amorphous InGaZnO4 (cooled at 270 K/ps), In atom (neighbours O at 2.04, 2.13 and 2.26 Å; nearest metal Ga at 3.26 Å; 3.55 Å from the defect) with the most spin in its sphere at an O vacancy holding one H (charge 0; as H on metal; the missing O was bonded to 2 In, 1 Ga and 1 Zn; nearest metals Ga at 1.8 Å, Zn at 1.8 Å, In at 2.3 Å, In at 3.5 Å and In at 3.6 Å) by HSE06 on r2SCAN geometries (remark: a learned potential made the glass; this form is never the stable one in HSE06) => net s spin on the atom (in its PAW sphere) 0.172 electrons, net p spin on the atom (in its PAW sphere) 0.086 electrons, net d spin on the atom (in its PAW sphere) 0.007 electrons